ZnHgS2 [Pmn2_1, no. 31], biaxially strained by -0.75% in the (001) plane / Stillinger-Weber (force field) (remark: without LO-TO splitting) / highest Γ-point phonon frequency: 540 cm^-1
Zr2Si2TeSe [P4mm, no. 99] / PET-MAD-S 1.6 (machine-learned potential) (remark: without LO-TO splitting) / highest Γ-point phonon frequency: 320 cm^-1
Al2C [P-3m1, no. 164] / BEEF-vdW (remark: without LO-TO splitting) / highest Γ-point phonon frequency: 590 cm^-1
In5GaP5As [P3m1, no. 156] / DFT-PBEsol (remark: without LO-TO splitting) / highest Γ-point phonon frequency: 355 cm^-1